SOGGA predicts that FeNa6S4 [No. 186] has a density of states within about 0.4 eV of the Fermi level of 0.303 states/eV per atom, a spin polarisation near the Fermi level of -99.73 % and a largest spin moment on one atom of 3.189 μB.
PBEsol gives Pb4CdSnS6 [P2/m] a mean distance from the Pb site to its 6 nearest neighbours of 2.942 Å.
r2SCAN gives BiMgK [No. 129] a lowest optical phonon at the zone centre (negative if imaginary) of 57.95 cm⁻¹.
r2SCAN gives NbTa5C2As2 [No. 38] a density of 13.21 g/cm³, a mean distance to the nearest neighbour of 2.262 Å, a lattice constant a of 8.161 Å, a lattice constant b of 3.340 Å, a lattice constant c of 10.80 Å and a mean distance from the Ta site to its 2 nearest neighbours of 2.204 Å.
HSE06 gives Na5HF4 [No. 12] ((010) plane strained biaxially by +1%, remaining dimensions unchanged) a mean distance to the nearest neighbour of 2.334 Å, a shortest distance from Na to its first shell of neighbours of 2.325 Å and a longest distance from Na to its first shell of neighbours of 2.375 Å.
LDA predicts that D022 Pd3V [No. 139] has a magnetic moment of 0.0 μB per atom.
WC predicts that WC-type RuB has a density of states within about 0.2 eV of the Fermi level of 0.279 states/eV per atom and a mean Fermi velocity of 6.552 10⁵ m/s.
r2SCAN gives Rb2LaLuTe4 [P2/m] a density of 5.306 g/cm³, a mean distance to the nearest neighbour of 3.252 Å, a lattice constant a of 7.971 Å, a lattice constant b of 4.594 Å, a lattice constant c of 8.907 Å and a β of the conventional cell of 107.3 °.